First-principles data

Ge2Pt5 (C2/c) / r2SCAN meta-GGA / absorption of a small sphere in water (400 to 700 nm): 14 μm²/μm³ / absorption of a small sphere in water (700 to 1350 nm): 3.8 μm²/μm³
Ag4LaZn (F-43m) / r2SCAN meta-GGA / absorption of a small sphere in water (400 to 700 nm): 20 μm²/μm³ / absorption of a small sphere in water (700 to 1350 nm): 4.2 μm²/μm³
La2Au3ZnSi4 (P-4m2) / r2SCAN meta-GGA / absorption of a small sphere in water (400 to 700 nm): 13 μm²/μm³ / absorption of a small sphere in water (700 to 1350 nm): 6.1 μm²/μm³
Ga3NiRh2Sc3 (P-62m) / r2SCAN meta-GGA / absorption of a small sphere in water (400 to 700 nm): 16 μm²/μm³ / absorption of a small sphere in water (700 to 1350 nm): 5.6 μm²/μm³
PdAg4 (C2/m) / r2SCAN meta-GGA / absorption of a small sphere in water (400 to 700 nm): 31 μm²/μm³ / absorption of a small sphere in water (700 to 1350 nm): 3.4 μm²/μm³
Ba2Cu15Zn2 (R-3m) / r2SCAN meta-GGA / absorption of a small sphere in water (400 to 700 nm): 22 μm²/μm³ / absorption of a small sphere in water (700 to 1350 nm): 2.9 μm²/μm³
Nb3WZr2 (R-3m) / r2SCAN meta-GGA / absorption of a small sphere in water (400 to 700 nm): 9.8 μm²/μm³ / absorption of a small sphere in water (700 to 1350 nm): 4.2 μm²/μm³
PdPtZn (Cmcm) / r2SCAN meta-GGA / absorption of a small sphere in water (400 to 700 nm): 21 μm²/μm³ / absorption of a small sphere in water (700 to 1350 nm): 5.2 μm²/μm³
AuTeSe4 (C2/m) / r²SCAN+rVV10 / absorption of a small sphere in water (400 to 700 nm): 12 μm²/μm³ / absorption of a small sphere in water (700 to 1350 nm): 4.3 μm²/μm³
Ge2In3PtY3 (P-62m) / r2SCAN meta-GGA / absorption of a small sphere in water (400 to 700 nm): 11 μm²/μm³ / absorption of a small sphere in water (700 to 1350 nm): 4.2 μm²/μm³
PrPt2 (Fd-3m) / r2SCAN meta-GGA / absorption of a small sphere in water (400 to 700 nm): 13 μm²/μm³ / absorption of a small sphere in water (700 to 1350 nm): 4.1 μm²/μm³
AgCa2Cu2 (C2/c) / r2SCAN meta-GGA / absorption of a small sphere in water (400 to 700 nm): 37 μm²/μm³ / absorption of a small sphere in water (700 to 1350 nm): 4.6 μm²/μm³
DyPtGe2 (Immm) / r2SCAN meta-GGA / absorption of a small sphere in water (400 to 700 nm): 12 μm²/μm³ / absorption of a small sphere in water (700 to 1350 nm): 6.0 μm²/μm³
Mo2RuSi (Immm) / r2SCAN meta-GGA / absorption of a small sphere in water (400 to 700 nm): 7.8 μm²/μm³ / absorption of a small sphere in water (700 to 1350 nm): 4.1 μm²/μm³
Au4In3Sb3 (P3m1) / r2SCAN meta-GGA / absorption of a small sphere in water (400 to 700 nm): 13 μm²/μm³ / absorption of a small sphere in water (700 to 1350 nm): 2.7 μm²/μm³
Bi2Cu2Sr (P2_1/m) / r²SCAN+rVV10 / absorption of a small sphere in water (400 to 700 nm): 14 μm²/μm³ / absorption of a small sphere in water (700 to 1350 nm): 7.8 μm²/μm³